{"compound": "low quartz (silica)", "system": "Liᵢ–Al(Si) complex, charge -1, spin 1/2, about C1 symmetry, nucleus: O with 2 Si at 1.60 to 1.67 Å, 1.67 Å from the atom with the most spin", "method": "HSE06", "remark": "this charge is never the stable one", "principal component of A(¹⁷O) with the smallest absolute value [MHz]": -82.7, "¹⁷O A-tensor eigenvalue of intermediate magnitude [MHz]": -84.3, "oxygen-17 hyperfine interaction tensor eigenvalue farthest from zero [MHz]": -128, "A_iso^core(¹⁷O) [MHz]": 10.2}
{"compound": "(-111)-oriented monoclinic HfO₂ after surface hydroxylation (2.3 × 10¹⁴ terminal and 2.3 × 10¹⁴ bridging OH groups/cm²)", "system": "F atom (bonded to Ti; accepting an H bond from O; one of 2 alike) of intact adsorbed TiF4, adsorbed at a surface density of 0.76 × 10¹⁴ per cm²", "method": "PBEsol ΔSCF on r²SCAN+rVV10 geometries", "remark": "not checked against measurements", "E_B(F 1s) − E_B(F 1s, F bonded to Ti in TiF₄ gas) [eV]": -3.04}